Computed values

Compound & Case & Theory & Remark & Adsorption energy, defined as E(adsorbate/surface) − E(surface) − E(free adsorbate) [eV] \\
\hline
CF3I adsorbed on α-cristobalite SiO2(101) with 4.9 single silanols per nm² & coverage 0.61 per nm², intact & RPBE-D3//r2SCAN+rVV10 & the same calculation in r2SCAN+rVV10 missed its lab check & -0.27 \\